1. clean NiO(100) surface, ligand transfer O* + Hhfac → O-H* + hfac*, which hands hfac to a top Ni atom (originally bonded to 5 O), surface area of 1.38 nm² per cell: r2SCAN+rVV10 length of the new O-Ni bond in the product 2.21 Å, length of the new H-O bond in the product 0.98 Å